{"compound": "HfC", "space_group": "Fm-3m", "system": "W diffusion via vacancies, on Hf's site, paired with a vacancy of Hf, rich limits set by the pure elements or spontaneous vacancies, ignoring other compounds", "method": "PBEsol on r2SCAN geometries", "remark": "the same calculation in r2SCAN missed its lab check; a lower path may be missing; diffusion in real samples may be far faster", "activation energy of diffusion with equilibrium vacancies, Hf-rich [eV]": 13.73, "activation energy of diffusion with equilibrium vacancies, C-rich [eV]": 12.52}